bare W(110) slab, surface W atom (bonded to 10 W, and to Cl and Si of the adsorbate; 0.1 Å above the adsorbate-free surface's top heavy atom; one of 5 alike) beside reacted Si2Cl6 (split into ClSi (on W), Cl2Si (on W) and 3 × Cl (on W)), 0.88 nm⁻² coverage
functional: r2SCAN ΔSCF on r2SCAN+rVV10 geometries
remark: its lab check passed, but had no case like this; other products may be lower
BE(W 4f7/2) relative to the Fermi edge with single-line experimental calibration: 31.32 eV
XPS chemical shift of W 4f7/2 from the substrate component: -0.07 eV
initial-state contribution to the W 4f7/2 core-level shift relative to the substrate peak: 0.08 eV
final-state (screening) contribution to the W 4f7/2 binding energy shift from the substrate line: -0.15 eV